compound, symmetry, case, method, remark, result
SrMgSe2, R-3m, "-2.25% biaxial strain in the (0001) plane, other dimensions held", GGA-PBEsol, -, energy difference ΔE with respect to the unstrained lattice 10.54 meV/atom; average in-plane stress (tensile positive) -3.113 GPa
Ga7BP8, Pm, -, GLLB-SC, -, hole effective mass (harmonic mean over directions) 0.318 m0
NbMo3S4Se4, Pm, -, PET-OMat-S (machine-learned potential), doubtful: it includes the strain energy of another functional's geometry, formation energy from the elements -0.80 eV per atom
ordered SnS0.4Se0.6, C2/m, -, r²SCAN, -, "calculated density 5.686 g/cm^3; mean nearest-neighbour (NN) spacing 2.933 Å; cell length a 13.92 Å; unit cell dimension b 4.201 Å; length of lattice vector c 10.26 Å; ∠(a, c) of the conventional cell 119.4 deg"
ordered Hf0.75Ti0.25Se2, -, "two-dimensional structure, uniaxial strain of +0.5% in the sheet plane, transverse to the shortest primitive vector", GLLB-SC, -, electron band mass 0.48 m0
Sc2GaIn2Sb5, Imm2, -, MACE-MPA-0 (machine-learned potential), -, atomic volume 34.8 Å3/atom
GeAs2S2Te2, Imm2, -, PET-OMat-S (machine-learned potential), without LO-TO splitting, highest phonon wavenumber at q = 0 (without LO–TO splitting) 332 cm^-1
Al3Ga3As5Sb, P3m1, (0001) in-plane biaxial strain of +2%, GGA-PBEsol, -, lowest optical phonon frequency at Γ (imaginary shown as negative) 37.17 cm^-1
AlGa2In3P6, C2, -, DFT-LDA, -, electron band mass 0.10 m0
InLiO2, I41/amd, (001) in-plane biaxial strain of -2.4%, GGA-PBEsol, -, out-of-plane strain normal to (001) 4.846 %
ordered Si0.5Ge0.25Sn0.25, R3m, uniaxially strained by +2.4% along [1-100], r²SCAN, -, calculated Eg 0.00 eV
Na3SI, R3, constrained to the Ag3SI lattice, PBE+D3(BJ), -, electron band mass 0.26 m0